Calculations on the etch step Cl(g) → Cl (on the site's own Si), with the surface's Si-Si and Si-Si (the named bond) parted, and Si-Cl formed (the first reaction of Cl• near the Si-Si back bond of (*Si)2SiCl2; once the site has reacted with 1 Cl2) on Si(111), with one Cl on each top Si atom (1.15 nm² cell) with transition-state theory on r2SCAN+rVV10 (remark: this method missed its lab check on barriers; an adsorbed atom starts beneath the surface; another bond may react more easily; includes the strain of a crowded layer; semilocal DFT tends to lower or remove radicals' barriers; without the halogen atom's spin-orbit coupling) yield a log10 of the pseudo-first-order rate constant in s⁻¹ per free site, from the gas at 1 Torr and 600 °C of 4.7.

Calculations on the etch step Cl2(g) → Cl (on a further Ge) + Cl (on the site's own Ge and its neighbour Ge), with the surface's Ge-Ge and Ge-Ge (the named bond) parted (the first reaction of Cl2 near the Ge-Ge chain bond of (*Ge)(*GeH)2GeCl) on H-terminated Ge(110) (one H per surface Ge atom) (1.36 nm² cell) with transition-state theory on r2SCAN+rVV10 (remark: this method missed its lab check on barriers; another bond may react more easily) yield a common logarithm of the rate in s⁻¹ per empty site for crossing the barrier from the gas at 1 Torr and 25 °C of -3.5, a common logarithm of the rate in s⁻¹ per empty site for crossing the barrier from the gas at 1 Torr and 250 °C of -0.8, a common logarithm of the rate in s⁻¹ per empty site for crossing the barrier from the gas at 1 Torr and 600 °C of 0.8, a log10 of the rate constant in s⁻¹ for reaction from the adsorbed state at 25 °C of 2.2, a log10 of the rate constant in s⁻¹ for reaction from the adsorbed state at 250 °C of 6.6 and a log10 of the rate constant in s⁻¹ for reaction from the adsorbed state at 600 °C of 9.0.

Calculations on the etch step (*O)2SiF2 + F(g) → (*O)SiF3 + *O• (F• breaking the Si-O back bond, from the Si side) on F-covered amorphous SiO<sub>2</sub> (4.1 F atoms/nm²) (at a site where one Si atom starts bonded to F at 1.56, F at 1.58, O at 1.60, O at 1.61 Å, 1.45 nm² cell) with transition-state theory on HSE06-D3(BJ)//r2SCAN+rVV10 with a ωB97M-V cluster correction (remark: r2SCAN+rVV10 missed its lab check on barriers; one patch of a glass that a learned potential made; one site of one small amorphous model; semilocal DFT tends to lower or remove radicals' barriers; the surface is metastable, as it has a lower form) yield a log10 of the pseudo-first-order rate constant in s⁻¹ per free site, from the gas at 1 Torr and 25 °C of 1.9, a log10 of the pseudo-first-order rate constant in s⁻¹ per free site, from the gas at 1 Torr and 250 °C of 2.8, a log10 of the pseudo-first-order rate constant in s⁻¹ per free site, from the gas at 1 Torr and 600 °C of 3.3 and a log10 of the rate constant (s⁻¹) from the adsorbed state at 25 °C of 8.4.

With transition-state theory on RPBE//r2SCAN+rVV10, we obtain for the etch step (*N)2(*NH)SiCl + Cl2(g) → (*N)(*NH)SiCl2 + *NCl (Cl2 breaking the Si-N back bond (to *N)) on β-Si3N4(0001) with 6.0 NH2 and 6.0 NH per nm² (1.50 nm² cell) (remark: r2SCAN+rVV10 missed its lab check on barriers; a lower path may exist) a common logarithm of the rate in s⁻¹ per empty site for crossing the barrier from the gas at 1 Torr and 25 °C of -64.8, a common logarithm of the rate in s⁻¹ per empty site for crossing the barrier from the gas at 1 Torr and 250 °C of -36.3, a common logarithm of the rate in s⁻¹ per empty site for crossing the barrier from the gas at 1 Torr and 600 °C of -21.0 and a log10 of the rate constant in s⁻¹ for reaction from the adsorbed state at 25 °C of -55.4.